DFT results

With r²SCAN+rVV10, we obtain for monoclinic La3AsPO (P21/m, No. 11) a 44 component of the elastic stiffness tensor in Voigt notation of 25.7 GPa, a 55 component of the elastic stiffness tensor in Voigt notation of 31.2 GPa, a 66 component of the elastic stiffness tensor in Voigt notation of 58.6 GPa, a 15 component of the elastic stiffness tensor in Voigt notation of -0.4 GPa, a 25 component of the elastic stiffness tensor in Voigt notation of -4.0 GPa and a 35 component of the elastic stiffness tensor in Voigt notation of -2.6 GPa.